Computed values

formula	space group	system	method	remark	γ_surf [J/m²]
NbTaSnO6 (0 1 0) surface	Cm, No. 8	5.8 Å film	mBEEF	doubtful: it includes the strain energy of another functional's geometry	0.5
Ni2CuIn	I-4m2	(100) surface, 7.5 Å film	r2SCAN	-	1.7
Ni4PdFe (1 1 0) surface	C2/m, No. 12	12.8 Å film	MACE-MPA-0 (machine-learned potential)	-	2.3
BiNi2LaAs (1 0 0) surface	P4/nmm, No. 129	4.4 Å film	LDA	doubtful: it includes the strain energy of another functional's geometry	1.0
Zn2PtZr (1 1 0) surface	F-43m, No. 216	6.7 Å film	PBEsol	-	1.6
HfIn2O5 (0 0 1) surface	Cmcm, No. 63	16.1 Å film	HISS+SOC	doubtful: it includes the strain energy of another functional's geometry	1.2
SnPb3Se4 (1 1 0) surface	P4/mmm, No. 123	9.1 Å film	MACE-MPA-0 (machine-learned potential)	-	0.2
Al2NP (0 1 0) surface	Cm, No. 8	8.7 Å film	HISS	doubtful: it includes the strain energy of another functional's geometry	1.0
In5Ag12Au2 (1 0 0) surface	C2/m, No. 12	13.1 Å film	r2SCAN	-	0.7
MnRbP (1 0 1) surface	P4/nmm, No. 129	14.5 Å film	HSE12s	doubtful: it includes the strain energy of another functional's geometry	0.5
LaZnSi	P-6m2	(11-20) surface, 16.7 Å film	AM05	doubtful: it includes the strain energy of another functional's geometry	1.5
Pb4MgS4Se (1 1 0) surface	C2/m, No. 12	11.6 Å film	HSE06	-	0.3
CrGe2 (0 0 1) surface	Pnma, No. 62	8.2 Å film	PBEsol	-	2.1
Sc6SeS5 (0 1 0) surface	C2/m, No. 12	11.0 Å film	r2SCAN+SOC	doubtful: it includes the strain energy of another functional's geometry	1.1
ZnAuMgBa (11-20) surface	R3m, No. 160	9.4 Å film	mBEEF	doubtful: it includes the strain energy of another functional's geometry	0.7
ZrScSi (1 0 0) surface	P4/nmm, No. 129	16.0 Å film	WC	doubtful: it includes the strain energy of another functional's geometry	1.8
LaYNiCu	Amm2	(110) surface, 8.5 Å film	r2SCAN-L	doubtful: it includes the strain energy of another functional's geometry	1.0
CuScOS (11-20) surface	R-3m, No. 166	5.4 Å film	PBEsol	-	1.0
CdIn4Sb4S	R3m	(11-20) surface, 6.8 Å film	r2SCAN+D3(BJ)-ATM	-	0.5
RhNiCu2	R-3m	(11-20) surface, 7.7 Å film	PET-OMat-S (machine-learned potential)	-	2.0
CrW (0 0 1) surface	P4/nmm, No. 129	18.0 Å film	r2SCAN	-	4.1
InRhZrMg (1 1 0) surface	F-43m, No. 216	7.0 Å film	MS-B86bl	doubtful: it includes the strain energy of another functional's geometry	1.4
PtRu6Ta5 (0 1 0) surface	Immm, No. 71	10.2 Å film	HSE06	doubtful: it includes the strain energy of another functional's geometry	2.6
Ag4Au (1 1 0) surface	I4/mmm, No. 139	8.1 Å film	r2SCAN	-	1.0